First-principles data

1. As1 In2 Sb1 (P3m1, #156): DFT (PBEsol) unit cell dimension a 4.449 Å, unit-cell edge length c 7.326 Å, mass density 5.637 g cm⁻³, average nearest-neighbor distance 2.689 Å, closest atom–atom distance 2.644 Å
2. Fe3NiP2 (Pmn21): DFT (PBEsol) unit cell dimension a 3.504 Å, cell parameter along the b axis 5.558 Å, unit-cell edge length c 6.516 Å, mass density 7.541 g cm⁻³, average nearest-neighbor distance 2.171 Å, average distance between P and its 9 nearest neighbours 2.314 Å
3. Co1 Ni4 Si10 (I4/mmm, #139), arsenic-for-silicon substitution (site 3 of 3), x_As = 5%: DFT (PBE) unit cell dimension a 3.857 Å, unit-cell edge length c 27.11 Å, avg. dopant–NN distance (10 neighbors) 2.610 Å, relative change in volume per atom 1.369 %
4. rhombohedral Bi2Se3 (R-3m): r2SCAN+D3(BJ) unit cell dimension a 4.144 Å, unit-cell edge length c 29.26 Å, mass density 7.498 g cm⁻³, average nearest-neighbor distance 2.896 Å, average layer spacing d_avg 9.754 Å; vs measured: a = 4.13, c = 28.55 Å, density = 7500 kg/m³
5. Ge7 Si5 (C2, #5): r2SCAN meta-GGA unit cell dimension a 12.45 Å, cell parameter along the b axis 5.566 Å, unit-cell edge length c 7.872 Å, β angle of the conventional unit cell 108.4 deg
6. As1 Ga3 Sb2 (P3m1, #156): DFT (PBE) unit cell dimension a 4.291 Å, unit-cell edge length c 10.51 Å
7. Al1 Nb1 Ru2 (P4/mmm, #123): DFT-LDA unit cell dimension a 3.057 Å, unit-cell edge length c 6.012 Å, mass density 9.519 g cm⁻³, average nearest-neighbor distance 2.623 Å, closest atom–atom distance 2.613 Å
8. Ge3 Si1 (C2/m, #12): DFT (PBEsol) unit cell dimension a 14.75 Å, cell parameter along the b axis 3.959 Å, unit-cell edge length c 6.853 Å, mass density 4.611 g cm⁻³, average nearest-neighbor distance 2.416 Å, β angle of the conventional unit cell 117.7 deg
9. Ta (Im-3m, #229): DFT (PBE) unit cell dimension a 3.317 Å; vs measured: a = 3.307 Å (bcc)
10. Ge1 O4 Si1 (P21/c, #14): DFT (PBE) unit cell dimension a 5.169 Å, cell parameter along the b axis 4.370 Å, unit-cell edge length c 5.168 Å, β angle of the conventional unit cell 114.3 deg
11. Al2 C4 Ta3 Ti3 (P3m1, #156), silver-for-titanium substitution (site 3 of 3), x_Ag = 8.33%: r2SCAN meta-GGA unit cell dimension a 3.105 Å, unit-cell edge length c 18.82 Å, avg. dopant–NN distance (3 neighbors) 2.509 Å, relative change in volume per atom 0.633 %
12. molybdenite (MoS2) (P63/mmc, #194), bismuth-for-molybdenum substitution, +1% biaxial strain in the (0001) plane, 1/8 doping: PBE+D3(BJ) unit cell dimension a 3.179 Å, unit-cell edge length c 12.02 Å, avg. dopant–NN distance (6 neighbors) 2.608 Å, relative change in volume per atom -0.123 %